| Crystal | Method | Remark | Result |
|---|---|---|---|
| the gas-phase reaction [GaMe2(SMe)]2 → 2 GaMe2(SMe) | CCSD(T)//PBE0-D3(BJ) | not checked against measurements | ΔH_diss at 298 K 141.8 kJ mol⁻¹ |
| reaction Si(CH3)2(N(CH3)2)* → N(CH3)2* + Si(CH3)2* on Mo(110) | RPBE//rev-vdW-DF2 | - | forward barrier E_a,fwd, referenced to the adsorbed reactant 0.70 eV |